First-principles data

## bare AlN(10-10) surface, Ge atom (in GeH3; bonded to 3 H, and to N of the surface) of reacted GeH4 (split into GeH3 (on N) and H (on Al)), surface coverage 1.08 nm⁻²
r²SCAN+rVV10 results
remark: other products may be lower
smallest bonded Ge–H distance: 1.52 Å
length of the longest germanium–hydrogen bond: 1.63 Å
bond length between adsorbate Ge and surface N: 1.85 Å
vertical position with respect to the top non-H surface atom prior to adsorption: 1.8 Å

## α-quartz silicon(IV) oxide, defect pair of Al at the Si position and Ga at the Si position, charge -1, spin 1/2, about C1 symmetry, nucleus: Si with 4 O at 1.58 to 1.62 Å, 3.91 Å from the atom with the most spin
r²SCAN on HSE06 geometries results
remark: the isotropic part lacks core polarization
²⁹Si isotropic hyperfine coupling constant: 2.67 MHz
axial component b of the ²⁹Si hyperfine tensor (A∥ = a + 2b): -0.36 MHz

## B on Si's site with added H near the interface of SiO2 on Si0.75Ge0.25(001) strained to Si, 3.5 Å into the Si0.75Ge0.25 from interface 1
TASK results
remark: one site in one model; one charge is only metastable; the same calculation in HSE06 missed its lab check
ε(0/-1) − E_VBM, Si0.75Ge0.25: 0.88 eV

## amorphous Ni54Al36C10, melt-quenched
PBEsol results
remark: some light atoms bonded to each other; not fully relaxed; a learned potential made the glass
gravimetric density: 6.23 g/cm^3